First-principles data

formula	system	theory	remark	mean H-O ICOHP (added H bonded to 1 O) [eV]	mean H-O bond order ICOBI (added H bonded to 1 O)
initially bare monoclinic WO3(001), after adsorbing 5.5 HF per nm²	1.08 nm² cell	r2SCAN+rVV10	from a provisional projection	-8.40	0.65